According to r2SCAN, tetragonal KCdF3 has a formation energy per atom of -2.70 eV/atom.

At the r2SCAN level, Ba2Mn2OSe2F2 (space group I4/mmm) shows a formation energy per atom of -2.58 eV/atom.

At the PBE level, TlHgTaS4 (space group I-4) shows a formation energy per atom of -0.55 eV/atom.

According to r²SCAN+rVV10, CuAl2Se3Br2 (space group P-3m1) has a formation energy per atom of -0.86 eV/atom.

According to r2SCAN, Na2NbVN4 (space group Pc) has a formation energy per atom of -0.95 eV/atom.

According to r2SCAN, LaIrSiH (space group P4/nmm) has a formation energy per atom of -1.00 eV/atom.

At the r2SCAN level, RbCaRhH6 (space group F-43m) shows a formation energy per atom of -0.32 eV/atom.

According to r2SCAN, Li4Zn3Ga (space group P-4m2) has a formation energy per atom of -0.27 eV/atom.

At the r²SCAN+rVV10 level, AuCrS2 (space group R-3m) shows a formation energy per atom of -0.74 eV/atom.

According to r2SCAN, CsPbPO4 (space group Pnma) has a formation energy per atom of -2.21 eV/atom.

At the r2SCAN level, KSrTa2O6 (space group P4/mmm) shows a formation energy per atom of -3.08 eV/atom.

At the r²SCAN+rVV10 level, Cs2W2O7 (space group R-3m) shows a formation energy per atom of -2.21 eV/atom.